Calculated properties

According to r2SCAN, WC-type TaC in P-6m2 has a density of states within about 0.4 eV of the Fermi level of 0.722 states/eV per atom. At the r2SCAN level, CuLiLa2Sr2S2Te4 in C2/m (2 + 2 superlattice) shows a hole mass (harmonic mean over directions) of 0.710 m_e. At the PBEsol level, Pd6SeS in C2/m (2 + 2 superlattice) shows a density of states within about 0.4 eV of the Fermi level of 0.574 states/eV per atom. At the PBEsol level, FeCu3S4 in P-43m shows a volume of 18.2 Å³ per atom. At the rVV10 level, HfNbSeSTe2 in P3m1 (2 + 2 superlattice) shows an elastic constant C33 of 46.30 GPa, an elastic constant C44 of 12.60 GPa and a Poisson's ratio (Hill average) of 0.241. At the PBEsol level, SnTi2 in P6_3/mmc shows an energy of formation of -0.41 eV per atom. According to HSE06, Zn2SSe in I-42d has a volume of 21.5 Å³ per atom. According to PBEsol, VNbZr2C2N2 in Pmm2 (1 + 1 superlattice) has a volume of 10.9 Å³ per atom.